1. monoclinic ordered Ga2.5Al1.5N3P (space group Cm, monoclinic): HSE06 density of states within about 0.4 eV of the Fermi level 0.007 states/eV per atom
2. Zr3Ge (space group P1): r²SCAN lattice constant a 5.468 Å, lattice constant b 8.331 Å, lattice constant c 8.331 Å
3. trigonal Cu4Ag5 (space group P-3m1, trigonal): r²SCAN density of states within about 0.2 eV of the Fermi level 0.267 states/eV per atom
4. Zn3TiZr2, slab cut parallel to the (101) plane, roughly 12 Å in thickness, a {310} face of the cubic parent, outermost zinc substituted with copper: r²SCAN (remark: doubtful: the cells may be in different spin or electronic states, so their differences needn't come from the stated change) net magnetic moment 0.28 μB per atom
5. monoclinic InCu2Si (space group P2_1/m, monoclinic), (100) facet, 7.9-Å-thick slab: MACE-MPA-0 (machine-learned potential) surface energy 0.86 J/m²
6. InCuTiMg, slab cut parallel to the (110) plane, thickness of about 11 Å, with substitution of the outermost In by Al: PBEsol density of states within about 0.2 eV of the Fermi level 0.800 states/eV per atom, spin polarisation near the Fermi level 9.61 %, largest spin moment on one atom 0.513 μB
7. monoclinic Pd2PtIrGe4 (space group Pm, monoclinic): HSE06 volume 15.8 Å³ per atom
8. monoclinic ordered Hg0.5Zn0.5S0.75Se0.25 (space group Cm, monoclinic), (010) facet, 6.0-Å-thick slab: HSE06 ionization potential 6.47 eV
9. La8PtAs3Te4 (space group R-3m), neutral Te interstitial, 32-atom cell: PBEsol density of states within about 0.4 eV of the Fermi level 0.513 states/eV per atom
10. orthorhombic Ga6InAs3Sb4 (space group Imm2, orthorhombic), neutral point defect V_Sb (site 1 of 4), 28-atom supercell, elemental reference states: PET-OMAD-S (machine-learned potential) formation energy 1.78 eV
11. trigonal Ni12Zr2Si7 (space group P-3, trigonal), point defect Ge_Si (6-fold site), on 1 of 14 sublattice sites: r²SCAN lattice constant a 9.165 Å, lattice constant c 3.546 Å, mean distance from the doped site to its 6 nearest neighbours 2.322 Å, change in volume per atom 0.509 %
12. YZr2Ga (space group Cmcm), (110) surface, 12.5 Å film: r²SCAN work function 3.11 eV
13. trigonal SnSc3CN (space group P-3m1, trigonal), point defect O_N, on 1 of 6 sublattice sites: HSE06 density of states within about 0.4 eV of the Fermi level 0.286 states/eV per atom
14. orthorhombic InBi (indium monobismuthide) (space group Cmce, orthorhombic), neutral point defect In_i, 32 atoms/cell: LDA density of states within about 0.4 eV of the Fermi level 0.515 states/eV per atom
15. monoclinic NaH4AsO5 (space group P2_1/m, monoclinic), point defect N_O (next to 1 As and 3 H), with 5% nitrogen: LDA (remark: doubtful: the cells may differ in a second way, such as a distortion that only some of them made, so their differences needn't come from the stated change) largest spin moment on one atom 0.182 μB
16. monoclinic Mg3SrC8 (space group Cm, monoclinic): r²SCAN+D4 (remark: doubtful) hole mass (harmonic mean over directions) 4.870 m_e
17. tetragonal Ni3PdPt2Fe2 (space group P4mm, tetragonal), neutral point defect V_Ni (next to 4 Fe, 4 Ni and 4 Pt), 32-atom supercell, elemental reference states: PBEsol formation energy 1.78 eV
18. orthorhombic ordered Ga0.5Al0.5Sb (space group Pca2_1, orthorhombic), (100) facet, 15.0-Å-thick slab: r²SCAN electron affinity 4.27 eV
19. hexagonal ordered YHf0.5Zr0.5Zn6 (space group P-6m2, hexagonal): HSE06 density of states within about 0.4 eV of the Fermi level 0.331 states/eV per atom
20. hexagonal Ni3TiGe2 (space group P6_3/mmc, hexagonal), point defect Si_Ge, on 1 of 12 sublattice sites: LDA (remark: doubtful: it includes the strain energy of another functional's geometry) substitution energy -0.58 eV
21. Li2ScMnS4 (space group P2/m), neutral S vacancy (next to 3 Li, 2 Mn and 1 Sc), 32-atom cell: r²SCAN mean outward shift of the defect site's first shell of neighbours 0.226 Å, largest shift of a host atom 0.353 Å
22. orthorhombic NiMoB2 (space group Pnma, orthorhombic), (001) facet, 4.5-Å-thick slab: PBEsol density of states within about 0.2 eV of the Fermi level 0.580 states/eV per atom
23. monoclinic VBa2PO7 (space group Cm, monoclinic), neutral point defect v_O (site 3 of 5), 33 atoms/cell: evGW0@r²SCAN calculated widest gap near the Fermi level 5.643 eV, calculated gap between filled and empty levels 5.643 eV
24. tetragonal ZnSiN2 (zinc silicon nitride) (space group I-42d, tetragonal), point defect Cu_Zn, on 1 of 10 sublattice sites: PBEsol net spin moment of the cell 1 μB, largest spin moment on one atom 0.458 μB
25. hexagonal Ir3LuB2 (space group P6/mmm, hexagonal), point defect Sr_Lu, on 1 of 6 sublattice sites: HSE06 density of states within about 0.4 eV of the Fermi level 0.154 states/eV per atom
26. orthorhombic ScYGe2 (space group Pmc2_1, orthorhombic), (010) facet, 16.7-Å-thick slab: PBEsol density of states within about 0.2 eV of the Fermi level 0.658 states/eV per atom
27. Ga4BNP4 (space group Cm): PET-MAD-S 1.6 (machine-learned potential) volume 16.4 Å³ per atom
28. monoclinic SnCdGe2O6 (space group C2/c, monoclinic), (010) facet, 10.0-Å-thick slab: SG4 ionization potential 5.25 eV
29. In3Rh2Ir, slab cut parallel to the (010) plane, roughly 13 Å in thickness, a {110} face of the cubic parent, outermost indium substituted with zinc: HSE06 density of states within about 0.2 eV of the Fermi level 0.324 states/eV per atom
30. tetragonal AlNi8 (space group I4/mmm, tetragonal), (001) facet, 3.5-Å-thick slab: optPBE-vdW density of states within about 0.2 eV of the Fermi level 1.628 states/eV per atom, spin polarisation near the Fermi level -68.78 %, largest spin moment on one atom 0.533 μB
31. monoclinic WYN3 (space group C2/m, monoclinic): vdW-DF-cx (remark: doubtful: it includes the strain energy of another functional's geometry) formation energy -1.06 eV per atom
32. tetragonal MoZr2Mg (space group P4/mmm, tetragonal), (110) facet, 7.2-Å-thick slab: HSE12s calculated band gap 0.00 eV